First-principles data

Task: estimate the r2SCAN+rVV10 result for amorphous Si–C–H (21 at.% Si, 51 at.% C and 28 at.% H, mass density 2.037 g cm⁻³) (remark: a learned potential made the glass; the alloy has partly unmixed).
Answer: harmonic lattice specific heat CV at 500 K 1.29 J/g·K and harmonic lattice specific heat CV at 600 K 1.41 J/g·K

Q: What does r2SCAN+rVV10 give for amorphous Ge₄₇S₃₀Te₂₃ (remark: a learned potential made the glass)?
A: The harmonic lattice specific heat CV at 500 K is 0.333 J/g·K and the harmonic lattice specific heat CV at 600 K is 0.335 J/g·K.

Q: What does r2SCAN+rVV10 give for amorphous Si₀.₇₂C₀.₂₈ (mass density 2.301 g cm⁻³) (remark: a learned potential made the glass)?
A: The harmonic lattice specific heat CV at 500 K is 0.921 J/g·K and the harmonic lattice specific heat CV at 600 K is 0.958 J/g·K.

Q: What does r2SCAN give for B₂₄Fe₇₀W₆ glass (remark: a learned potential made the glass)?
A: The harmonic lattice specific heat CV at 500 K is 0.443 J/g·K and the harmonic lattice specific heat CV at 600 K is 0.452 J/g·K.

Q: What does r2SCAN+rVV10 give for amorphous Si₀.₇₁P₀.₁₈Ge₀.₁₁O₂.₀₉ (remark: a learned potential made the glass)?
A: The harmonic lattice specific heat CV at 100 K is 0.257 J/g·K, the harmonic lattice specific heat CV at 150 K is 0.395 J/g·K, the harmonic lattice specific heat CV at 200 K is 0.511 J/g·K, the harmonic lattice specific heat CV at 250 K is 0.609 J/g·K, the harmonic lattice specific heat CV at 300 K is 0.691 J/g·K and the harmonic lattice specific heat CV at 400 K is 0.818 J/g·K.

Q: What does r2SCAN+rVV10 give for amorphous Zr₀.₃₇Hf₀.₂₇Ti₀.₁₉La₀.₁₇O₁.₉₁₅ (remark: a learned potential made the glass)?
A: The harmonic lattice specific heat CV at 100 K is 0.156 J/g·K, the harmonic lattice specific heat CV at 150 K is 0.238 J/g·K, the harmonic lattice specific heat CV at 200 K is 0.302 J/g·K, the harmonic lattice specific heat CV at 250 K is 0.349 J/g·K, the harmonic lattice specific heat CV at 300 K is 0.383 J/g·K and the harmonic lattice specific heat CV at 400 K is 0.425 J/g·K.

Q: What does r2SCAN give for B₃₆Ni₆₄ glass (remark: a learned potential made the glass)?
A: The harmonic lattice specific heat CV at 500 K is 0.553 J/g·K and the harmonic lattice specific heat CV at 600 K is 0.567 J/g·K.

Task: estimate the r2SCAN+rVV10 result for amorphous Si–C–N–H (14 at.% Si, 62 at.% C, 16 at.% N and 8 at.% H, mass density 2.370 g cm⁻³) (remark: a learned potential made the glass).
Answer: harmonic lattice specific heat CV at 100 K 0.170 J/g·K, harmonic lattice specific heat CV at 150 K 0.328 J/g·K, harmonic lattice specific heat CV at 200 K 0.489 J/g·K, harmonic lattice specific heat CV at 250 K 0.642 J/g·K, harmonic lattice specific heat CV at 300 K 0.781 J/g·K and harmonic lattice specific heat CV at 400 K 1.01 J/g·K

Q: What does r2SCAN give for W₀.₇B₀.₃ glass (remark: a learned potential made the glass)?
A: The harmonic lattice specific heat CV at 100 K is 0.0973 J/g·K, the harmonic lattice specific heat CV at 150 K is 0.123 J/g·K, the harmonic lattice specific heat CV at 200 K is 0.140 J/g·K, the harmonic lattice specific heat CV at 250 K is 0.152 J/g·K, the harmonic lattice specific heat CV at 300 K is 0.160 J/g·K and the harmonic lattice specific heat CV at 400 K is 0.171 J/g·K.

Task: estimate the r2SCAN result for Ni₀.₅Ta₀.₃B₀.₂ glass (remark: a learned potential made the glass).
Answer: harmonic lattice specific heat CV at 500 K 0.275 J/g·K and harmonic lattice specific heat CV at 600 K 0.279 J/g·K

Q: What does r2SCAN+rVV10 give for amorphous Si₀.₈₂Y₀.₁₈O₁.₉₁ (remark: a learned potential made the glass)?
A: The harmonic lattice specific heat CV at 500 K is 0.837 J/g·K and the harmonic lattice specific heat CV at 600 K is 0.888 J/g·K.

Task: estimate the r2SCAN+rVV10 result for amorphous Ge₅S₃₅Si₁₅Te₄₅ (remark: a learned potential made the glass; the alloy has partly unmixed).
Answer: harmonic lattice specific heat CV at 500 K 0.312 J/g·K and harmonic lattice specific heat CV at 600 K 0.316 J/g·K

Task: estimate the r2SCAN+rVV10 result for amorphous C51H49 at 1.536 g/cm³ (remark: a learned potential made the glass).
Answer: harmonic lattice specific heat CV at 500 K 1.87 J/g·K and harmonic lattice specific heat CV at 600 K 2.14 J/g·K

Q: What does r2SCAN give for B₂₆Ta₂₄W₅₀ glass (remark: a learned potential made the glass)?
A: The harmonic lattice specific heat CV at 500 K is 0.170 J/g·K and the harmonic lattice specific heat CV at 600 K is 0.173 J/g·K.

Q: What does r2SCAN give for C₇Fe₈₀P₁₃ glass (remark: a learned potential made the glass)?
A: The harmonic lattice specific heat CV at 100 K is 0.248 J/g·K, the harmonic lattice specific heat CV at 150 K is 0.343 J/g·K, the harmonic lattice specific heat CV at 200 K is 0.397 J/g·K, the harmonic lattice specific heat CV at 250 K is 0.428 J/g·K, the harmonic lattice specific heat CV at 300 K is 0.448 J/g·K and the harmonic lattice specific heat CV at 400 K is 0.470 J/g·K.

Q: What does r2SCAN+rVV10 give for amorphous Ga70Ge30 oxide (remark: a learned potential made the glass)?
A: The harmonic lattice specific heat CV at 500 K is 0.595 J/g·K and the harmonic lattice specific heat CV at 600 K is 0.619 J/g·K.

Q: What does r2SCAN give for amorphous N₂₈Ni₇₂ (remark: a learned potential made the glass)?
A: The harmonic lattice specific heat CV at 500 K is 0.501 J/g·K and the harmonic lattice specific heat CV at 600 K is 0.512 J/g·K.

Q: What does r2SCAN+rVV10 give for amorphous Si-B (40 at.% B, balance Si, mass density 1.956 g cm⁻³) (remark: a learned potential made the glass)?
A: The harmonic lattice specific heat CV at 100 K is 0.305 J/g·K, the harmonic lattice specific heat CV at 150 K is 0.501 J/g·K, the harmonic lattice specific heat CV at 200 K is 0.655 J/g·K, the harmonic lattice specific heat CV at 250 K is 0.769 J/g·K, the harmonic lattice specific heat CV at 300 K is 0.854 J/g·K and the harmonic lattice specific heat CV at 400 K is 0.965 J/g·K.

Task: estimate the r2SCAN+rVV10 result for amorphous Si85Ca15 oxide (remark: a learned potential made the glass).
Answer: harmonic lattice specific heat CV at 500 K 0.949 J/g·K and harmonic lattice specific heat CV at 600 K 1.01 J/g·K

Task: estimate the r2SCAN+rVV10 result for amorphous Ta₀.₈₄Si₀.₁₆O₂.₄₂ (remark: a learned potential made the glass).
Answer: harmonic lattice specific heat CV at 100 K 0.136 J/g·K, harmonic lattice specific heat CV at 150 K 0.199 J/g·K, harmonic lattice specific heat CV at 200 K 0.248 J/g·K, harmonic lattice specific heat CV at 250 K 0.285 J/g·K, harmonic lattice specific heat CV at 300 K 0.314 J/g·K and harmonic lattice specific heat CV at 400 K 0.354 J/g·K

Q: What does r2SCAN+rVV10 give for amorphous Hf₀.₉₁Te₀.₀₉O₂ (remark: a learned potential made the glass)?
A: The harmonic lattice specific heat CV at 100 K is 0.119 J/g·K, the harmonic lattice specific heat CV at 150 K is 0.174 J/g·K, the harmonic lattice specific heat CV at 200 K is 0.219 J/g·K, the harmonic lattice specific heat CV at 250 K is 0.252 J/g·K, the harmonic lattice specific heat CV at 300 K is 0.276 J/g·K and the harmonic lattice specific heat CV at 400 K is 0.307 J/g·K.

Q: What does r2SCAN+rVV10 give for amorphous Al2O3 (remark: a learned potential made the glass)?
A: The harmonic lattice specific heat CV at 100 K is 0.218 J/g·K, the harmonic lattice specific heat CV at 150 K is 0.393 J/g·K, the harmonic lattice specific heat CV at 200 K is 0.549 J/g·K, the harmonic lattice specific heat CV at 250 K is 0.680 J/g·K, the harmonic lattice specific heat CV at 300 K is 0.783 J/g·K and the harmonic lattice specific heat CV at 400 K is 0.927 J/g·K.

Task: estimate the r2SCAN+rVV10 result for amorphous Al70Si30 oxynitride with 39% N (remark: a learned potential made the glass).
Answer: harmonic lattice specific heat CV at 500 K 0.995 J/g·K and harmonic lattice specific heat CV at 600 K 1.06 J/g·K

Task: estimate the r2SCAN+rVV10 result for amorphous Hf50Si24Ba15Ti11 oxide (remark: a learned potential made the glass).
Answer: harmonic lattice specific heat CV at 100 K 0.148 J/g·K, harmonic lattice specific heat CV at 150 K 0.214 J/g·K, harmonic lattice specific heat CV at 200 K 0.268 J/g·K, harmonic lattice specific heat CV at 250 K 0.309 J/g·K, harmonic lattice specific heat CV at 300 K 0.340 J/g·K and harmonic lattice specific heat CV at 400 K 0.382 J/g·K

Task: estimate the r2SCAN result for amorphous N₃₇Zr₆₃ (remark: a learned potential made the glass; some cells are partly ordered).
Answer: harmonic lattice specific heat CV at 500 K 0.373 J/g·K and harmonic lattice specific heat CV at 600 K 0.380 J/g·K

Task: estimate the r2SCAN+rVV10 result for amorphous Si-H (10 at.% H, balance Si, mass density 2.313 g cm⁻³) (remark: a learned potential made the glass).
Answer: harmonic lattice specific heat CV at 100 K 0.300 J/g·K, harmonic lattice specific heat CV at 150 K 0.466 J/g·K, harmonic lattice specific heat CV at 200 K 0.594 J/g·K, harmonic lattice specific heat CV at 250 K 0.685 J/g·K, harmonic lattice specific heat CV at 300 K 0.749 J/g·K and harmonic lattice specific heat CV at 400 K 0.826 J/g·K

Q: What does r2SCAN give for amorphous Cu90Hf10 (remark: a learned potential made the glass; some cells are partly ordered)?
A: The harmonic lattice specific heat CV at 100 K is 0.218 J/g·K, the harmonic lattice specific heat CV at 150 K is 0.271 J/g·K, the harmonic lattice specific heat CV at 200 K is 0.295 J/g·K, the harmonic lattice specific heat CV at 250 K is 0.307 J/g·K, the harmonic lattice specific heat CV at 300 K is 0.315 J/g·K and the harmonic lattice specific heat CV at 400 K is 0.322 J/g·K.

Q: What does r2SCAN+rVV10 give for amorphous Zn55Sn30In15 oxide (remark: a learned potential made the glass)?
A: The harmonic lattice specific heat CV at 100 K is 0.193 J/g·K, the harmonic lattice specific heat CV at 150 K is 0.277 J/g·K, the harmonic lattice specific heat CV at 200 K is 0.341 J/g·K, the harmonic lattice specific heat CV at 250 K is 0.388 J/g·K, the harmonic lattice specific heat CV at 300 K is 0.421 J/g·K and the harmonic lattice specific heat CV at 400 K is 0.463 J/g·K.

Q: What does r2SCAN give for amorphous Ni54Pt28Al18 (remark: a learned potential made the glass; some cells are partly ordered)?
A: The harmonic lattice specific heat CV at 100 K is 0.161 J/g·K, the harmonic lattice specific heat CV at 150 K is 0.208 J/g·K, the harmonic lattice specific heat CV at 200 K is 0.232 J/g·K, the harmonic lattice specific heat CV at 250 K is 0.245 J/g·K, the harmonic lattice specific heat CV at 300 K is 0.253 J/g·K and the harmonic lattice specific heat CV at 400 K is 0.262 J/g·K.

Q: What does r2SCAN+rVV10 give for amorphous Zn50Ge25W20Al5 oxide (remark: a learned potential made the glass)?
A: The harmonic lattice specific heat CV at 100 K is 0.201 J/g·K, the harmonic lattice specific heat CV at 150 K is 0.284 J/g·K, the harmonic lattice specific heat CV at 200 K is 0.346 J/g·K, the harmonic lattice specific heat CV at 250 K is 0.393 J/g·K, the harmonic lattice specific heat CV at 300 K is 0.429 J/g·K and the harmonic lattice specific heat CV at 400 K is 0.478 J/g·K.

Q: What does r2SCAN give for Co₇₁Hf₉Ta₂₀ glass (remark: a learned potential made the glass)?
A: The harmonic lattice specific heat CV at 100 K is 0.164 J/g·K, the harmonic lattice specific heat CV at 150 K is 0.208 J/g·K, the harmonic lattice specific heat CV at 200 K is 0.230 J/g·K, the harmonic lattice specific heat CV at 250 K is 0.241 J/g·K, the harmonic lattice specific heat CV at 300 K is 0.248 J/g·K and the harmonic lattice specific heat CV at 400 K is 0.255 J/g·K.

Task: estimate the r2SCAN+rVV10 result for amorphous Zr₀.₇₆Hf₀.₁₂Ti₀.₁₂O₂ (remark: a learned potential made the glass).
Answer: harmonic lattice specific heat CV at 100 K 0.166 J/g·K, harmonic lattice specific heat CV at 150 K 0.264 J/g·K, harmonic lattice specific heat CV at 200 K 0.341 J/g·K, harmonic lattice specific heat CV at 250 K 0.398 J/g·K, harmonic lattice specific heat CV at 300 K 0.439 J/g·K and harmonic lattice specific heat CV at 400 K 0.490 J/g·K